Calculated properties

| Crystal | Symmetry | System | Functional | Result |
|---|---|---|---|---|
| orthorhombic Hf<sub>2</sub>TiVO<sub>8</sub> | Pmmm | Ti<sub>Hf</sub> (q = 0) (site 2 of 2), 36-atom cell | DFT (PBEsol) | DOS within ~0.4 eV of E<sub>F</sub> 0.231 states/eV per atom; spin polarisation near the Fermi level 95.28 %; total magnetic moment per cell 3 Bohr magnetons; max. atomic spin moment m<sub>s</sub> 0.925 Bohr magnetons |
| BaFeRhP2 | I-4m2 | neutral Fe-on-Rh antisite, 25-atom cell | r²SCAN+rVV10 | DOS within ~0.4 eV of E<sub>F</sub> 0.407 states/eV per atom |
| trigonal HfNb<sub>3</sub>Mo<sub>2</sub>N<sub>6</sub> | P3m1 | Cr<sub>Mo</sub> (site 2 of 2), 1 in 8 | DFT (PBEsol) | DOS within ~0.4 eV of E<sub>F</sub> 0.387 states/eV per atom; spin polarisation near the Fermi level 5.17 %; total magnetic moment per cell 1.928 Bohr magnetons; max. atomic spin moment m<sub>s</sub> 1.934 Bohr magnetons |
| Zr3NbGa2C2 | P3m1 | neutral C vacancy (next to 6 Zr), 32-atom cell | DFT (PBEsol) | DOS within ~0.4 eV of E<sub>F</sub> 0.443 states/eV per atom |
| cubic Ag<sub>6</sub>ZnO<sub>8</sub> | Fm-3m | - | DFT-LDA | DOS within ~0.4 eV of E<sub>F</sub> 0.466 states/eV per atom |
| orthorhombic TaPdTe<sub>5</sub> | Cmcm | - | rev-vdW-DF2 | DOS within ~0.4 eV of E<sub>F</sub> 0.339 states/eV per atom |
| hexagonal Zr<sub>3</sub>Hf<sub>3</sub>Ge<sub>2</sub>P | P-62m | - | mBEEF | DOS within ~0.4 eV of E<sub>F</sub> 0.374 states/eV per atom |
| 4Hb-TaS2 | P63/mmc | Te substituting for Ta (site 1 of 2), 8.33% Te | rVV10 | DOS within ~0.4 eV of E<sub>F</sub> 0.559 states/eV per atom |
| Ru2CoCu2Al5 | P4mm | neutral Co-on-Cu antisite (next to 8 Al, 5 Cu and 1 Ru), 40-atom cell | r2SCAN meta-GGA | DOS within ~0.4 eV of E<sub>F</sub> 0.423 states/eV per atom; spin polarisation near the Fermi level -7.89 % |
| tetragonal Ca<sub>4</sub>Mg | I4/m | Vac<sub>Mg</sub> (q = 0), 25-atom cell | HSE06 hybrid DFT | DOS within ~0.4 eV of E<sub>F</sub> 0.881 states/eV per atom |
| Sr3NiAl3Ge2 | P31m | neutral Al vacancy, 27-atom cell | r2SCAN meta-GGA | DOS within ~0.4 eV of E<sub>F</sub> 0.448 states/eV per atom |
| monoclinic La<sub>4</sub>SnPTe<sub>2</sub> | P2/m | Vac<sub>La</sub> (q = 0) (next to 2 P, 1 Sn and 3 Te), 32-atom cell | r2SCAN meta-GGA | DOS within ~0.4 eV of E<sub>F</sub> 0.248 states/eV per atom |
| hexagonal Ru<sub>7</sub>B<sub>3</sub> | P6<sub>3</sub>mc | P<sub>B</sub>, 8.33% P | DFT (PBEsol) | DOS within ~0.4 eV of E<sub>F</sub> 0.879 states/eV per atom |
| MoIrSi | Pnma | As substituting for Si, 1 in 8 | HISS | DOS within ~0.4 eV of E<sub>F</sub> 0.309 states/eV per atom |
| tetragonal ordered YZn<sub>2</sub>Ga<sub>0.5</sub>Al<sub>1.5</sub> | P-4m2 | Vac<sub>Y</sub> (q = 0), 30-atom cell | optB88-vdW | DOS within ~0.4 eV of E<sub>F</sub> 0.325 states/eV per atom |
| Sn3Ge5 | Pmm2 | Al substituting for Sn (site 1 of 3), 1 in 12 | vdW-DF2 | DOS within ~0.4 eV of E<sub>F</sub> 0.155 states/eV per atom |